Simulation summary

α-AlF3(01-12) with one extra AlF3 formula unit, reaction Al* + 3 F* + Hhfac(g) → AlF2(hfac)(g) + HF(g) at the added Al atom (originally bonded to 5 F), 1.92 nm² cell; r2SCAN+rVV10 (remark: this method missed its lab check on which materials etch); overall ΔE per removed atom 2.56 eV
Lu5Ni2In4 intermetallic (Pbam, orthorhombic), r2SCAN structure, axes c < a < b; r2SCAN with spin–orbit coupling; ⟨vF⟩ 4.45 ×10⁵ m/s
amorphous In-Ga-Zn-O (In:Ga:Zn = 2:3:1), In atom (neighbours O at 2.09, 2.12, 2.18, 2.19 and 2.26 Å; nearest metal Ga at 3.09 Å; 4.0 Å from the defect) at an O vacancy (charge +1; the missing O was bonded to 1 In, 2 Ga and 1 Zn; nearest metals Ga at 1.8 Å, Ga at 2.3 Å, In at 2.3 Å, Zn at 2.8 Å and Ga at 3.4 Å); r2SCAN (remark: not checked against measurements; a learned potential made the glass; this method's Ga and In couplings were 30 to 70% too small in two measured radicals; the isotropic part lacks core polarization; this form is never the stable one in HSE06); isotropic hyperfine constant A_iso of ¹¹⁵In 54.6 MHz; ¹¹⁵In A-tensor principal value (smallest by absolute value) 54.2 MHz; ¹¹⁵In A-tensor principal value (middle by absolute value) 54.5 MHz; A_max(¹¹⁵In) (hyperfine principal value of largest magnitude) 55.1 MHz
α-cristobalite SiO2(101) with 4.9 single silanols per nm², band of the C-C stretch of CH bonded to two C and Hf (2 modes per cell) at the reacting site after the step O-H* + HfCp(NMe2)3 → O-Hf(C5H5)(NMe2)2* + HNMe2, 1.6 nm² cell; PBEsol (remark: not checked against measurements; the product may have lower forms; rough, from few k-points); IR band intensity per simulation cell (sum over both field directions parallel to the surface) 1.9 km/mol
amorphous Si3N4 with surface densities of 4.3 NH2 and 4.3 NH per nm², reaction [C2H3O2]* + Hf(NEtMe)4 → NEtMe* + [C2H3O2]Hf(NEtMe)3 (Hf(NEtMe)4 = tetrakis(ethylmethylamido)hafnium) at a full inhibitor layer of acetic acid (bound by AcOH + NH2* → C2H3O2* + NH3; 4.3 per nm²), 1.16 nm² cell; ωB97M-V//r2SCAN+rVV10 (remark: not checked against measurements; from a constrained structure, not a true saddle; its edge-sharing tetrahedra may be unusually reactive; one patch of a glass that a learned potential made; the slab has a lower form); apparent activation energy relative to the separated reactants 1.27 eV
wet-etch reaction in which aqueous OH⁻ cleaves the P-O bond of PO(OH)2-OPO(OH)2 (a molecular model of phosphosilicate glass), 3 further explicit waters, etchant at 1 mol/L, an alternative to the lowest path found, direct path with no adduct; r2SCAN-D4/SMD//B3LYP-D4 (remark: this method missed its lab check); effective activation Gibbs energy at 25 °C (maximum rise above the lowest preceding minimum, reactants included) 112.7 kJ mol⁻¹
a-InGaZnO4 at a low density of 4.75 g/cm³, H atom (neighbours Ga at 1.58 Å (which has 3 O), Zn at 2.24 Å (3 O); nearest O at 2.81 and 2.92 Å) at an O vacancy holding one H (charge -1; as H on metal; the missing O was bonded to 1 Ga and 2 Zn; nearest metals Ga at 1.8 Å, Zn at 2.3 Å, Zn at 2.7 Å, In at 3.1 Å and Ga at 3.8 Å); LAK on r2SCAN geometries (remark: such values missed their lab check, which had only other elements; a learned potential made the glass; metals trap two of the electrons, and in HSE06 such forms are almost never as stable as charge +1); ²H quadrupole coupling constant C_Q 0.074 MHz; electric field gradient asymmetry parameter 0.07
gas-phase reaction InCl(NMe2)2 → InCl(NMe2) + NMe2; r2SCAN-D4//PBE0-D3(BJ) (remark: not checked against measurements; a structure keeps a stray imaginary mode); bond dissociation enthalpy (BDE) at 298 K 183.3 kJ mol⁻¹
amorphous In-Ga-Zn-O (In:Ga:Zn = 4:1:1), defect-free, quenched sample 3; HSE06 ΔSCF on r2SCAN geometries (remark: such values missed their lab check; a learned potential made the glass); change in the mean O 1s − In 3d binding energy difference relative to crystalline In2O3 -0.09 eV; change in the mean core-level separation Eb(O 1s) − Eb(Ga 2p) compared with the β-Ga2O3 crystal -0.40 eV; change in the mean O 1s − Zn 2p binding energy difference relative to crystalline ZnO -0.63 eV
Ti solute at the (11-24)[1-100] symmetrical tilt grain boundary in hcp Ru, one solute atom per 0.65 nm²; RPBE (remark: the same calculation in r2SCAN missed its lab check); segregation energy at the preferred site with respect to the substitutional position in bulk Ru (negative = exothermic) -0.38 eV
AlH(iPr-amd) adsorbed on Al/Ni-terminated NiAl(110), iPr-amd: N,N'-diisopropylacetamidinate; rev-vdW-DF2; shortest interfacial Al–Ni bond, adsorbate Al to surface Ni 2.38 Å; shortest bond from adsorbate Al to surface Al 2.89 Å; shortest interfacial H–Ni bond, adsorbate H to surface Ni 1.55 Å; intra-adsorbate Al–C bond length 2.35 Å; longest C-C bond length in the adsorbate 1.53 Å; longest Al–N bond in the adsorbed species 1.93 Å
exchange reaction WOF4(g) + SiH2Cl2(g) → WOClF3(g) + SiH2ClF(g); transition-state theory with Eckart tunneling on CCSD(T)//ωB97X-D3(BJ) (remark: not checked against measurements; part of the path wasn't followed, so the barrier may be higher; its basis overbinds saddles with such heavy atoms, so the barrier is probably too low); decadic logarithm of the reaction rate constant in cm³ per molecule per second at 100 °C in the high-pressure limit -21.9; decadic logarithm of the reaction rate constant in cm³ per molecule per second at 200 °C in the high-pressure limit -20.3; decadic logarithm of the reaction rate constant in cm³ per molecule per second at 300 °C in the high-pressure limit -19.3; decadic logarithm of the reaction rate constant in cm³ per molecule per second at 400 °C in the high-pressure limit -18.5
HexSH adsorbed on bare Cu2O(111), coverage 0.81 per nm², intact; r2SCAN+rVV10; largest change in S-H bond length on adsorption 0.013 Å
diamond cubic Si (Fd-3m, cubic), sulfur substitutional (SSi), net spin 1 μB at charge +1 and 0 μB at charge 0; HSE06; total mass-weighted distortion ΔQ (+1/0) 0.35 amu^½ Å; peak atomic displacement for the +1/0 charge-state pair 0.02 Å
F-atom loss on electron ionization of gaseous WF2 (products: WF⁺ + F + 2 e⁻); ωB97M-V//ωB97X-D3(BJ) (remark: not checked against measurements; a ground state's spin is unsure); 0 K thermochemical threshold energy 14.58 eV
SiH4 on the AlN(0001) surface with three F atoms per four top-layer Al, coverage 1.00 per nm², intact; HSE06-D3//r2SCAN+rVV10 (remark: not checked against measurements; the slab has an unscreened polarization field; a bond of the surface opens); adsorption energy (negative if bound) -0.95 eV
surface reaction Ti(CH3)Cl2* → Ti(CH3)Cl* + Cl* on the Al-terminated γ-TiAl(110) surface; harmonic transition-state theory on rev-vdW-DF2 (remark: this method missed its lab check on barriers; no saddle was found on the path); log10(kf/s⁻¹) at 200 °C 9.6; log10(kf/s⁻¹) at 300 °C 10.4; log10(kf/s⁻¹) at 400 °C 11.0; log10 of the reverse rate constant in s⁻¹ at 300 °C, per site at unit coverages 13.0
gaseous GaF3(thf), name: trifluoro(tetrahydrofuran)gallium; binary-encounter-Bethe (BEB) theory on Hartree-Fock orbitals with an ωB97M-V threshold (remark: not checked against measurements); peak total electron-impact ionisation cross-section 15.2 Å²; peak position of the electron-impact ionization cross section 100 eV
a free-standing (001) film of 4 cation layers cut from polar orthorhombic (Pca21) Hf0.5Zr0.5O2, polar axis c, Hf and Zr in alternate planes, bare, faces named by its polarization as cut; PBEsol on r2SCAN+rVV10 geometries (remark: not checked against measurements; the film left that phase as it relaxed, and what it became depends on the search); surface excess energy per unit area relative to the parent crystal, averaged over both sides 1.456 J/m²; ΔE vs. bulk monoclinic (P21/c) 656.5 meV per cation; difference in vacuum energy level, positively poled face minus negatively poled face 0.00 eV
fcc Ag, manganese substitutional (MnAg); r2SCAN; local moment of the impurity atom 4.4 μ_B; change in total magnetic moment due to the defect 4.5 μ_B
Cl-covered Ge(001)-2×1, reaction SiCl2(g) + Cl* → SiCl3* (insertion in a surface bond) at a surface Ge atom, 2.56 nm² cell; transition-state theory on r2SCAN+rVV10 (remark: not checked against measurements); log10 r (r in s⁻¹ per free site), from the gas phase at 1 Torr and 300 °C 2.2; log10 r (r in s⁻¹ per free site), from the gas phase at 1 Torr and 400 °C 2.1; log10 r (r in s⁻¹ per free site), from the gas phase at 1 Torr and 500 °C 2.0; log10 of the rate coefficient in s⁻¹ for crossing the barrier out of the adsorbed state at 300 °C 11.0; log10 of the rate coefficient in s⁻¹ for crossing the barrier out of the adsorbed state at 400 °C 11.1; log10 of the rate coefficient in s⁻¹ for crossing the barrier out of the adsorbed state at 500 °C 11.2
Cl on O's site in amorphous Ga2O3, at an O site originally bonded to Ga at 1.90 Å, Ga at 1.90 Å, Ga at 1.98 Å; r2SCAN (remark: a learned potential made the glass; not checked against measurements; one site in one model); energy change on filling the oxygen vacancy from ½Cl2 (charge 0 before and +1 after, Fermi level at the conduction band edge, negative if favourable) -1.47 eV; energy change on filling the oxygen vacancy from ½Cl2 (charge +2 before and +1 after, Fermi level at the conduction band edge, negative if favourable) -2.15 eV
amorphous In-Ga-Zn-O (In:Ga:Zn = 3:1:2), In atom (bonded to 6 O; to 5 O without the defect; 2.95 Å from the defect) at interstitial H (charge +1; as a hydroxyl; nearest metals Zn at 2.4 Å, In at 2.5 Å, Ga at 2.6 Å, Ga at 2.9 Å and In at 2.9 Å); LAK on r2SCAN geometries (remark: such values missed their lab check, which had only other elements; a learned potential made the glass; includes a lasting rearrangement of the glass); ¹¹⁵In quadrupolar coupling constant C_Q -341 MHz
LuNiPb intermetallic (P-62m, hexagonal), r2SCAN structure; r2SCAN + Boltzmann transport with a constant relaxation time (remark: this method missed its lab check on Hall coefficients for a constant mean free path; so anisotropic that a polycrystal's value can lie far from the mean); ordinary low-field Hall coefficient RH for B ∥ a at 295 K (negative for electrons) 2.43 ×10⁻¹⁰ m³/C; low-field ordinary Hall coefficient RH at 295 K for B ∥ c 45.0 ×10⁻¹⁰ m³/C; ordinary Hall coefficient R0 in the weak-field limit at 295 K, averaged over directions (negative for electron-like carriers) 16.6 ×10⁻¹⁰ m³/C